First-principles data

1. I2 adsorbed on the α-cristobalite SiO$_2$ (101) surface (4.9 single silanols nm⁻²), intact molecule, surface coverage 0.61 nm^-2: HSE06-D3//r²SCAN+rVV10 (remark: the same calculation in r2SCAN+rVV10 missed its lab check) adsorption energy (negative if bound) -0.58 eV